We ran PET-OMat-S (machine-learned potential) on the α-LiBO<sub>2</sub>(010) surface (10.9 Å film) and found that its surface energy is 0.58 J/m².

When the rhombohedral AlCu(11-20) surface (space group R-3m, #166) (5.6 Å film) is calculated with PBE, the surface energy is 1.13 J/m².